First-principles data

AuPt2Fe (R-3m, rhombohedral), (11-20) face, 8.3-Å-thick slab / HSE12s / calculated band gap 0.00 eV
Na5InO4 (Pmmn), (100) surface, 11.0 Å film / MACE-MPA-0 (machine-learned potential) / surface energy 0.77 J/m²
KGeTe3 (P-1), (001) surface, 6.5 Å film / r2SCAN+rVV10 / surface energy 0.33 J/m²
Zn2CoTi3 (P4/mmm, tetragonal), (110) face, 8.5-Å-thick slab / MACE-MPA-0 (machine-learned potential) / surface energy 1.66 J/m²
Cr3W2V (P4/mmm, tetragonal), (110) face, 8.4-Å-thick slab / HSE06 (remark: doubtful: it includes the strain energy of another functional's geometry) / surface energy 3.68 J/m²
Y4GeBiSe2 (P2/m, monoclinic) / mBEEF / density of states within about 0.4 eV of the Fermi level 0.270 states/eV per atom
Zn3CuNb2 (P6_3/mmc, hexagonal) / PBEsol / density of states within about 0.4 eV of the Fermi level 0.837 states/eV per atom / shear modulus (Hill average) 84.82 GPa / Young's modulus (Hill average) 217.2 GPa / elastic constant C11 274.7 GPa / elastic constant C12 89.69 GPa / elastic constant C13 120.4 GPa
AgCuGeS3 (P1, triclinic) / r²SCAN / density 4.672 g/cm³ / mean distance to the nearest neighbour 2.279 Å / mean distance from Cu to its 4 nearest neighbours 2.279 Å / mean distance from Ag to its 4 nearest neighbours 2.542 Å
PtPd8 (I4/mmm), (001) surface, 5.8 Å film / PBEsol / work function 5.30 eV
Co2VNbGe2 (Pm, monoclinic) / DD-PBE0 / calculated widest gap near the Fermi level 1.026 eV / calculated gap between filled and empty levels 1.026 eV
NiC2N2SeS (Cm, monoclinic) / rev-vdW-DF2 / net moment 0.29 μB per atom
Cu5Ge (Cmmm, orthorhombic), (100) face, 7.3-Å-thick slab / r²SCAN / mean distance to the nearest neighbour 2.480 Å / distance between the film's outermost nuclei 5.646 Å / shortest distance between two atoms 2.438 Å
hexagonal Re2U / HSE06 / calculated band gap 0.00 eV
TcSrO3 (C2/m, monoclinic), (100) face, 18.2-Å-thick slab / r2SCAN+D3(BJ)-ATM / calculated band gap 0.52 eV
Nb5HfC4 (P-1, triclinic), neutral interstitial niobium (Nb_i), 30 atoms per supercell, pure elements as reference / PET-OMat-S (machine-learned potential) / defect formation energy 5.79 eV
CrPd2Au6 (C2/m) / HSE06 (remark: not the ground state) / net moment 0.50 μB per atom
In3CdIr2Sr4 (Cm, monoclinic) / r²SCAN / density 6.861 g/cm³ / mean distance to the nearest neighbour 2.913 Å / β of the conventional cell 114.0 ° / mean distance from Cd to its 2 nearest neighbours 2.764 Å / mean distance from In to its 2 nearest neighbours 2.816 Å
Nb6TaC3N4 (Cm, monoclinic), substitutional fluorine impurity at the nitrogen site (FN) (site 4 of 4), 1/12 substitution / PBEsol / density of states within about 0.4 eV of the Fermi level 0.419 states/eV per atom
Ni3Co8 (C2/m, monoclinic) / EAM (force field) / volume 11.1 Å³ per atom
Pt4Co (I4/mmm, tetragonal) / HSE06 / density of states within about 0.4 eV of the Fermi level 0.615 states/eV per atom / spin polarisation near the Fermi level -17.35 % / largest spin moment on one atom 2.395 μB
Ga2Al10As3P5Sb4 (Cm) / WC (remark: doubtful: it includes the strain energy of another functional's geometry) / energy of formation -0.32 eV per atom
Be12Ti (C2/m), neutral Ti-on-Be antisite (12-fold site), 26-atom cell / PBEsol / density of states within about 0.4 eV of the Fermi level 0.230 states/eV per atom
IrGe (Pnma), (100) surface, 11.1 Å film / SOGGA (remark: doubtful: it includes the strain energy of another functional's geometry) / surface energy 2.47 J/m²
Y3InS (Cmcm), (100) surface, 3.9 Å film / r²SCAN / mean distance to the nearest neighbour 2.753 Å / distance between the film's outermost nuclei 2.718 Å / shortest distance between two atoms 2.613 Å